Simulation summary

compound; system; functional; result
4H-silicon carbide; antisite carbon on the silicon sublattice adjacent to a scandium-on-silicon substitution (C_Si–Sc_Si), 4H polytype, charge 0, spin 1/2, on the hexagonal site of Si and the quasi-cubic site of Si, about Cs symmetry; DD-PBE0 on HSE06 geometries; "summed spin population Σρ(C) 0.94 electrons; summed spin population Σρ(Sc) 0.01 electrons; summed spin population Σρ(Si) 0.05 electrons"
diamond (carbon); substitutional zirconium atom (Zr_C), charge +1, spin 1/2, about Cs symmetry; DD-PBE0 on HSE06 geometries; "summed spin population Σρ(C) 0.83 electrons; summed spin population Σρ(Zr) 0.17 electrons"